First-principles data

According to PBEsol, a sheet of Ge2Bi2Te5 has an IP of 5.02 eV.